| Compound | Symmetry | System | Functional | Remark | Result |
|---|---|---|---|---|---|
| SiHI3 adsorbed on Ni-terminated δ-Ni2Si(100) (axes b < a < c) precovered with 15.3 Si per nm² | - | 1.05 nm² cell | rev-vdW-DF2 | this method missed its lab check on clean surfaces | adsorption energy E_ads (negative = bound) -0.77 eV |
| amorphous-phase Ga2O3 | - | Ga atom (bonded to 4 O and 1 H; to 5 O without the defect; 2.02 Å from the defect) at an O vacancy holding one H (charge +1; as H on metal; the missing O was bonded to 3 Ga; nearest metals Ga at 2.0 Å, Ga at 2.0 Å, Ga at 2.2 Å, Ga at 3.1 Å and Ga at 3.3 Å) | HSE06 on r2SCAN geometries | such values missed their lab check; a learned potential made the glass | C_Q (e²qQ/h) of ⁷¹Ga 14.1 MHz |
| monoclinic HfO2 | P21/c | (C_O + Nb_Hf) complex, charge +2, spin 1/2, on the O site with 3 Hf at a mean 2.08 Å, about C1 symmetry, nucleus: Nb with 6 O at 1.99 to 2.19 Å and 1 C at 2.02 Å, part of the defect, 2.02 Å from the atom with the most spin | DD-PBE0 on HSE06 geometries | transition-metal guests' couplings missed their lab check; the orbital term is left out, and may be large | anisotropic hyperfine constant b of ⁹³Nb (A∥ = a + 2b) -14.0 MHz |
| monoclinic ZrO2 | P21/c | (F_O + Nb_Zr) complex, charge 0, spin 1, on the O site with 3 Zr at a mean 2.09 Å, about C1 symmetry, nucleus: O with 3 Zr at 2.13 to 2.23 Å and 1 Nb at 2.20 Å, 2.2 Å from the atom with the most spin | HSE06 | - | isotropic hyperfine interaction with the oxygen-17 nucleus 1.32 MHz; ¹⁷O anisotropic hfi parameter (A∥ − a)/2 -1.76 MHz; nuclear quadrupole coupling constant of ¹⁷O -0.76 MHz; EFG asymmetry (V_xx − V_yy)/V_zz 0.48; net spin within the atom's Voronoi cell 0.065 electrons; p-orbital spin population in the atom's PAW sphere 0.013 electrons |
| InAlP2 (P-4m2) with Si on 6.25% of the Al sites (6.8×10²⁰ cm⁻³) | - | ordered alloy, periodic array of neutral dopants, at the undoped r2SCAN lattice, no spin-orbit coupling | HSE06 on r2SCAN geometries | this method missed its lab check | calculated energy gap change of the dopant-free host with an equal number of excess electrons in a homogeneous neutralizing background -0.042 eV |
| the reaction CH3CH(CH3)OH* → CH3CH(CH3)O* + H* on Ru(0001) precovered with 5.9 Cl per nm² | - | 1.02 nm² cell | optB88-vdW//rev-vdW-DF2 | the same calculation in rev-vdW-DF2 missed its lab check on clean surfaces' barriers; any barrier to entering the layer is left out | saddle-point energy with respect to the gaseous reactant -0.10 eV |
| cubic Si | Fd-3m | interstitial Hf at the 90° Shockley partial, Burgers vector 1/6⟨112⟩, line along ⟨110⟩, glide plane (111), core structure: glide set, with the double-period reconstruction, one defect per 15.4 Å of line | r2SCAN | this method missed its lab check; an electronic state is unsure | binding energy to the dislocation (positive = attractive) at a Fermi level 0.07 eV above the VBM 0.94 eV; binding energy to the dislocation (positive = attractive) at a Fermi level 0.59 eV above the VBM 1.15 eV |
| SiO2(101) surface (α-cristobalite) bearing 4.9 OH/nm² as single silanols | - | reaction O-Ge(OEt)3* + Sb(SiMe3)3 → O-Ge(OEt)2(Sb(SiMe3)2)* + SiMe3(OEt) (ligand swap with a co-reactant; following O-H* + Ge(OEt)4 → O-Ge(OEt)3* + EtOH; the grafted Ge is bonded to one O of the surface), 1.63 nm² cell | HSE06-D3(BJ)//r2SCAN+rVV10 | not checked against measurements | E_a (relative to the adsorbed state) 1.40 eV; E_TS − E(separated reactants) 0.49 eV; E_a,rev (from adsorbed products) 2.47 eV; overall energy barrier including desorption (largest rise from any state to a later one) 1.40 eV |
| interstitial Rh in amorphous Zn2SiO4 | - | charge +1, mean over cells | HSE06 on r2SCAN geometries | not checked against measurements; a learned potential made the glass; a lower path may be missing | barrier for 10 Å migration out of its deepest site 2.70 eV |
| bixbyite In2O3 | Ia-3 | (C_O + H_i) complex, charge 0, spin 1/2, about C1 symmetry | PBEsol on HSE06 geometries | this charge is never the stable one | net unpaired spin on all carbon atoms combined 0.57 electrons; net unpaired spin on all hydrogen atoms combined 0.06 electrons; net unpaired spin on all indium atoms combined 0.06 electrons; net unpaired spin on all oxygen atoms combined 0.31 electrons |
| orthorhombic CdPt2Ca2 | Immm | - | PBEsol | not checked against measurements | G/A (ballistic) across (001) 0.374 ×10¹⁵ S/m²; G/A (ballistic) across (100) 0.586 ×10¹⁵ S/m²; G/A (ballistic) across (010) 0.543 ×10¹⁵ S/m²; G/A (ballistic) across (110) 0.585 ×10¹⁵ S/m²; G/A (ballistic) across (101) 0.581 ×10¹⁵ S/m²; G/A (ballistic) across (011) 0.510 ×10¹⁵ S/m² |
| acetylacetone (enol) adsorbed on AlN(10-10), with one F on each top Al and one H on each top N | - | coverage 1.08 per nm², intact | HSE06-D3//r2SCAN+rVV10 | not checked against measurements | adsorption energy (negative if bound) -0.80 eV |
| alpha-Al2O3 | R-3c | Ta_i center, charge -1, spin 1, about C1 symmetry, nucleus: Al with 6 O at 1.82 to 1.98 Å, 5.03 Å from the atom with the most spin | PBEsol on HSE06 geometries | this charge is never the stable one; the ground state is unsure | e²qQ/h of ²⁷Al -4.00 MHz; net spin within the atom's Voronoi cell 0.006 electrons |
| cubic La2O3 | Ia-3 | Ar_i center | r2SCAN with HSE06 band edges | the carriers may be the host's own; a lower state may be missing | zero-phonon transition energy for hole capture by the q = -1 defect 4.46 eV; Franck-Condon shift d_FC for capture of a hole by a center of charge -1 0.89 eV; mean phonon energy ħω for hole capture at q = -1 45 meV; lower limit of the Huang-Rhys parameter for hole capture at q = -1 19.7; crossing-point barrier for nonradiative multiphonon hole capture by the center in charge state -1 3.61 eV; PL band width W(300 K) for hole capture by the -1 state 0.56 eV |
| SiO2 on 4H-SiC(0001) and (000-1) | - | C atom (bonded to 4 Si at 1.79 to 1.86 Å; 2.5 Å from the defect's centre; 1.6 Å into the 4H-SiC from the interface at the Si face (0001) of 4H-SiC) at a C dangling bond (backed by three Si, a C adatom over a second-layer C) with N in place of the C (charge -1; spin moment 1 μB; 0.3 Å into the amorphous SiO2 from the interface at the Si face (0001) of 4H-SiC) in a stack | r2SCAN ΔSCF on HSE06 geometries | atoms' shifts narrowly missed their lab check; one small model of the interface; the mean of any spin-split line; its carriers may lie in a trap of the stack's own; atoms move off their sites | C 1s core-level shift relative to the mean binding energy inside defect-free 4H-SiC -1.24 eV |
| transition state for diffusion of O into the Si/Ti-terminated C54-TiSi2(131) surface | - | axes a < b < c, the most weakly bound atom of an adsorbed layer of 9.5 O atoms/nm² (7 per cell), with the others left on the surface, between its most stable site up to 2.15 Å deep and that 2.15 to 4.3 Å deep | rev-vdW-DF2 | - | maximum displacement d_max of any host atom in response to all O in the supercell 1.12 angstrom; O-induced host strain energy (supercell total for all O atoms) 3.72 eV |